First-principles data

## amorphous Ga-Zn oxide (Ga:Zn = 1:2), O atom (neighbours Zn at 1.94 Å (which has 4 O), Zn at 1.96 Å (4 O), Zn at 2.12 Å (4 O), Zn at 2.12 Å (4 O)), defect-free, quenched sample 1, 1 eV broadening, energy scale calibrated to ZnO's measured peak
r2SCAN with a full core hole results
remark: such values missed their lab check; a learned potential made the glass
onset of the O K-edge absorption (where the cross-section reaches 0.25 Mb): 531.77 eV
centroid of the O K-edge absorption (over 528 to 548 eV): 538.34 eV
peak energy of the O K-edge absorption (1st of 2 peaks): 534.0 eV
peak energy of the O K-edge absorption (2nd of 2 peaks): 544.9 eV

## low-density a-InGaZnO$_{4}$ (ρ = 4.75 g/cm³), O atom (neighbours Zn at 1.91 Å (which has 4 O), In at 2.10 Å (5 O), In at 2.19 Å (6 O)), defect-free, melt-quenched sample 6, broadened by 1 eV, energy scale aligned to the experimental peak of ZnO
r2SCAN with half a core hole results
remark: such values missed their lab check; a learned potential made the glass
onset of the O K-edge absorption (where the cross-section reaches 0.25 Mb): 530.98 eV
centroid of the O K-edge absorption (over 528 to 548 eV): 538.42 eV
peak energy of the O K-edge absorption (1st of 2 peaks): 533.7 eV
peak energy of the O K-edge absorption (2nd of 2 peaks): 538.4 eV

## amorphous indium zinc oxide with an atomic In:Zn ratio of 1:3, O atom (neighbours Zn at 1.90 Å (which has 3 O), Zn at 2.01 Å (4 O), Zn at 2.02 Å (4 O), Zn at 2.04 Å (4 O); 2.41 Å from the defect) at an O vacancy (charge +2; the missing O was bonded to 4 Zn; nearest metals Zn at 1.9 Å, Zn at 2.1 Å, Zn at 2.4 Å, Zn at 2.9 Å and Zn at 2.9 Å), 1 eV smearing, energy calibration from the experimental ZnO peak position
r2SCAN with a full core hole results
remark: such values missed their lab check; a learned potential made the glass
onset of the O K-edge absorption (where the cross-section reaches 0.25 Mb): 531.96 eV
centroid of the O K-edge absorption (over 528 to 548 eV): 538.64 eV
peak energy of the O K-edge absorption (1st of 3 peaks): 534.7 eV
peak energy of the O K-edge absorption (2nd of 3 peaks): 539.8 eV
peak energy of the O K-edge absorption (3rd of 3 peaks): 542.6 eV

## amorphous Ga-Zn oxide (Ga:Zn = 1:1), O atom (neighbours Ga at 1.79 Å (which has 4 O), Zn at 1.94 Å (5 O), Zn at 1.95 Å (4 O)), defect-free, quenched sample 2, 1 eV broadening, energy scale calibrated to ZnO's measured peak
LAK with a full core hole on r2SCAN geometries results
remark: such values missed their lab check; a learned potential made the glass
onset of the O K-edge absorption (where the cross-section reaches 0.25 Mb): 532.04 eV
centroid of the O K-edge absorption (over 528 to 548 eV): 538.56 eV
peak energy of the O K-edge absorption (1st of 3 peaks): 535.6 eV
peak energy of the O K-edge absorption (2nd of 3 peaks): 537.6 eV
peak energy of the O K-edge absorption (3rd of 3 peaks): 543.8 eV

## amorphous In-Zn oxide (In:Zn = 2:1), O atom (neighbours In at 2.14 Å (which has 5 O), In at 2.16 Å (5 O), In at 2.30 Å (6 O), In at 2.33 Å (6 O)), defect-free, quenched sample 7, 1 eV broadening, energy scale calibrated to ZnO's measured peak
r2SCAN with a full core hole results
remark: such values missed their lab check; a learned potential made the glass
onset of the O K-edge absorption (where the cross-section reaches 0.25 Mb): 531.50 eV
centroid of the O K-edge absorption (over 528 to 548 eV): 538.01 eV
peak energy of the O K-edge absorption (1st of 3 peaks): 533.1 eV
peak energy of the O K-edge absorption (2nd of 3 peaks): 537.2 eV
peak energy of the O K-edge absorption (3rd of 3 peaks): 538.9 eV

## amorphous oxide with a metal composition of In:Ga:Zn = 10:1:1, O atom (neighbours In at 2.11 Å (which has 5 O), In at 2.20 Å (6 O), In at 2.24 Å (6 O), In at 2.27 Å (6 O)), defect-free, melt-quenched sample 5, broadened by 1 eV, energy scale aligned to the experimental peak of ZnO
r2SCAN with half a core hole results
remark: such values missed their lab check; a learned potential made the glass
onset of the O K-edge absorption (where the cross-section reaches 0.25 Mb): 531.58 eV
centroid of the O K-edge absorption (over 528 to 548 eV): 538.42 eV
peak energy of the O K-edge absorption (1st of 2 peaks): 533.3 eV
peak energy of the O K-edge absorption (2nd of 2 peaks): 537.6 eV

## amorphous indium zinc oxide with an atomic In:Zn ratio of 1:2, O atom (neighbours Zn at 1.98 Å (which has 4 O), Zn at 1.99 Å (4 O), Zn at 2.00 Å (4 O), In at 2.08 Å (5 O); 2.38 Å from the defect) at an O vacancy (charge +2; the missing O was bonded to 2 In and 2 Zn; nearest metals In at 2.4 Å, Zn at 2.5 Å, Zn at 2.7 Å, In at 2.8 Å and Zn at 2.9 Å), 1 eV smearing, energy calibration from the experimental ZnO peak position
r2SCAN with half a core hole results
remark: such values missed their lab check; a learned potential made the glass; includes a lasting rearrangement of the glass
onset of the O K-edge absorption (where the cross-section reaches 0.25 Mb): 531.36 eV
centroid of the O K-edge absorption (over 528 to 548 eV): 539.05 eV
peak energy of the O K-edge absorption (1st of 6 peaks): 534.1 eV
peak energy of the O K-edge absorption (2nd of 6 peaks): 535.8 eV
peak energy of the O K-edge absorption (3rd of 6 peaks): 537.3 eV
peak energy of the O K-edge absorption (4th of 6 peaks): 539.1 eV

## amorphous In-Ga oxide (In:Ga = 1:1), O atom (of a hydroxyl; neighbours Ga at 1.83 Å (which has 4 O), In at 2.16 Å (6 O), In at 2.26 Å (7 O); H at 1.110 Å; 1.11 Å from the defect) at interstitial H (charge +1; as a hydroxyl; nearest metals Ga at 2.4 Å, Ga at 2.5 Å, In at 2.6 Å, In at 2.6 Å and In at 2.7 Å), 1 eV broadening, energy scale calibrated to ZnO's measured peak
r2SCAN with half a core hole results
remark: such values missed their lab check; a learned potential made the glass
onset of the O K-edge absorption (where the cross-section reaches 0.25 Mb): 533.56 eV
centroid of the O K-edge absorption (over 528 to 548 eV): 540.62 eV
peak energy of the O K-edge absorption (1st of 3 peaks): 535.1 eV
peak energy of the O K-edge absorption (2nd of 3 peaks): 538.2 eV
peak energy of the O K-edge absorption (3rd of 3 peaks): 542.6 eV

## amorphous oxide with a metal composition of In:Ga:Zn = 3:1:1, O atom (of a hydroxyl; neighbours Zn at 2.02 Å (which has 4 O), In at 2.19 Å (6 O), In at 2.35 Å (6 O); H at 0.990 Å; 0.99 Å from the defect) at interstitial H (charge +1; as a hydroxyl; nearest metals Zn at 2.3 Å, In at 2.6 Å, In at 2.6 Å, In at 2.6 Å and In at 3.0 Å), 1 eV smearing, energy calibration from the experimental ZnO peak position
LAK with a full core hole on r2SCAN geometries results
remark: such values missed their lab check; a learned potential made the glass; the structure isn't a minimum in HSE06; includes a lasting rearrangement of the glass
onset of the O K-edge absorption (where the cross-section reaches 0.25 Mb): 533.60 eV
centroid of the O K-edge absorption (over 528 to 548 eV): 539.19 eV
peak energy of the O K-edge absorption (the only peak): 537.3 eV

## amorphous oxide with a metal composition of In:Ga:Zn = 3:2:1, O atom (neighbours Ga at 2.00 Å (which has 6 O), Zn at 2.02 Å (4 O), In at 2.19 Å (5 O), In at 2.35 Å (5 O)), defect-free, melt-quenched sample 2, broadened by 1 eV, energy scale aligned to the experimental peak of ZnO
LAK with a full core hole on r2SCAN geometries results
remark: such values missed their lab check; a learned potential made the glass
onset of the O K-edge absorption (where the cross-section reaches 0.25 Mb): 531.24 eV
centroid of the O K-edge absorption (over 528 to 548 eV): 538.26 eV
peak energy of the O K-edge absorption (1st of 3 peaks): 532.4 eV
peak energy of the O K-edge absorption (2nd of 3 peaks): 534.7 eV
peak energy of the O K-edge absorption (3rd of 3 peaks): 539.6 eV

## amorphous oxide with a metal composition of In:Ga:Zn = 1:3:2, O atom (neighbours Ga at 1.85 Å (which has 4 O), Ga at 1.88 Å (4 O), Zn at 1.96 Å (4 O); 3.54 Å from the defect) at an O vacancy (charge 0; the missing O was bonded to 1 Ga and 3 Zn; nearest metals Zn at 1.2 Å, Ga at 1.4 Å, Zn at 3.0 Å, Zn at 3.2 Å and Ga at 3.2 Å), 1 eV smearing, energy calibration from the experimental ZnO peak position
LAK with a full core hole on r2SCAN geometries results
remark: such values missed their lab check; a learned potential made the glass; includes a lasting rearrangement of the glass
onset of the O K-edge absorption (where the cross-section reaches 0.25 Mb): 532.70 eV
centroid of the O K-edge absorption (over 528 to 548 eV): 538.57 eV
peak energy of the O K-edge absorption (1st of 2 peaks): 534.7 eV
peak energy of the O K-edge absorption (2nd of 2 peaks): 542.8 eV

## amorphous oxide with a metal composition of In:Ga:Zn = 1:2:1, O atom (of those within 4 Å) whose 1s level changes most at an O vacancy (charge 0)
r2SCAN with half a core hole results
remark: such values missed their lab check; a learned potential made the glass; some sites include a lasting rearrangement of the glass
onset of the O K-edge absorption (where the cross-section reaches 0.25 Mb, with 1 eV broadening, calibrated to ZnO's measured peak, mean over the 4 sites where it's bonded to 1 In and 2 Ga): 532.10 eV
onset of the O K-edge absorption (where the cross-section reaches 0.25 Mb, with 1 eV broadening, calibrated to ZnO's measured peak, mean over the 9 sites where it's bonded to 1 In, 1 Ga and 1 Zn): 531.71 eV
onset of the O K-edge absorption (where the cross-section reaches 0.25 Mb, with 1 eV broadening, calibrated to ZnO's measured peak, mean over the 3 sites where it's bonded to 1 In, 1 Ga and 2 Zn): 531.74 eV
centroid of the O K-edge absorption (over 528 to 548 eV, with 1 eV broadening, calibrated to ZnO's measured peak, mean over 32 sites): 538.90 eV
centroid of the O K-edge absorption (over 528 to 548 eV, with 1 eV broadening, calibrated to ZnO's measured peak, lowest of 32 sites): 538.29 eV
centroid of the O K-edge absorption (over 528 to 548 eV, with 1 eV broadening, calibrated to ZnO's measured peak, highest of 32 sites): 539.68 eV

## amorphous indium zinc oxide with an atomic In:Zn ratio of 1:5, mean spectrum of 8 random O atoms, defect-free, melt-quenched sample 6, broadened by 1 eV, energy scale aligned to the experimental peak of ZnO
r2SCAN with half a core hole results
remark: such values missed their lab check; a learned potential made the glass
onset of the O K-edge absorption (where the cross-section reaches 0.25 Mb): 531.32 eV
centroid of the O K-edge absorption (over 528 to 548 eV): 538.72 eV
peak energy of the O K-edge absorption (1st of 2 peaks): 534.6 eV
peak energy of the O K-edge absorption (2nd of 2 peaks): 537.8 eV

## amorphous indium zinc oxide with an atomic In:Zn ratio of 5:1, O atom (neighbours In at 2.10 Å (which has 5 O), In at 2.12 Å (5 O), In at 2.33 Å (6 O), Zn at 2.46 Å (5 O)), defect-free, melt-quenched sample 2, broadened by 1 eV, energy scale aligned to the experimental peak of ZnO
r2SCAN with half a core hole results
remark: such values missed their lab check; a learned potential made the glass
onset of the O K-edge absorption (where the cross-section reaches 0.25 Mb): 531.14 eV
centroid of the O K-edge absorption (over 528 to 548 eV): 537.95 eV
peak energy of the O K-edge absorption (1st of 3 peaks): 533.8 eV
peak energy of the O K-edge absorption (2nd of 3 peaks): 536.3 eV
peak energy of the O K-edge absorption (3rd of 3 peaks): 544.0 eV

## amorphous oxide with a metal composition of In:Ga:Zn = 2:1:2, O atom (neighbours Ga at 1.84 Å (which has 4 O), Zn at 1.87 Å (3 O), Zn at 1.91 Å (4 O); 3.33 Å from the defect) at an O vacancy (charge 0; the missing O was bonded to 2 In and 1 Zn; nearest metals In at 1.9 Å, Zn at 2.3 Å, Zn at 2.6 Å, In at 2.7 Å and Zn at 3.2 Å), 1 eV smearing, energy calibration from the experimental ZnO peak position
LAK with a full core hole on r2SCAN geometries results
remark: such values missed their lab check; a learned potential made the glass; it may ionize in a larger cell
onset of the O K-edge absorption (where the cross-section reaches 0.25 Mb): 531.99 eV
centroid of the O K-edge absorption (over 528 to 548 eV): 538.84 eV
peak energy of the O K-edge absorption (1st of 3 peaks): 534.1 eV
peak energy of the O K-edge absorption (2nd of 3 peaks): 537.7 eV
peak energy of the O K-edge absorption (3rd of 3 peaks): 543.9 eV

## amorphous oxide with a metal composition of In:Ga:Zn = 1:3:6, O atom (neighbours Ga at 1.81 Å (which has 4 O), Zn at 1.92 Å (4 O), Zn at 1.97 Å (4 O)), defect-free, melt-quenched sample 8, broadened by 1 eV, energy scale aligned to the experimental peak of ZnO
r2SCAN with a full core hole results
remark: such values missed their lab check; a learned potential made the glass
onset of the O K-edge absorption (where the cross-section reaches 0.25 Mb): 532.35 eV
centroid of the O K-edge absorption (over 528 to 548 eV): 538.63 eV
peak energy of the O K-edge absorption (1st of 4 peaks): 534.5 eV
peak energy of the O K-edge absorption (2nd of 4 peaks): 537.0 eV
peak energy of the O K-edge absorption (3rd of 4 peaks): 541.2 eV
peak energy of the O K-edge absorption (4th of 4 peaks): 546.5 eV